hydroxylated α-cristobalite SiO2(101) (single silanols, 4.9 OH/nm²), surface O atom (bonded to Si, and to Ge of the adsorbate; 0.1 Å below the adsorbate-free surface's top heavy atom) beside the adsorbed product of the step Ge-O-H* + Hf(NMe2)4 → Ge-O-Hf(NMe2)3* + HNMe2 (earlier: GeCl4 binds at O-H and loses Cl as HCl, then H2O replaces the grafted group's Cl with OH, releasing HCl (three times)), θ = 0.61 nm⁻² by r²SCAN on r²SCAN+rVV10 geometries (remark: the product may have lower forms) → atoms-in-molecules (AIM) charge on O in the ground state -1.48 e, Bader charge on O in the core-hole state, including the charge of the hole -0.83 e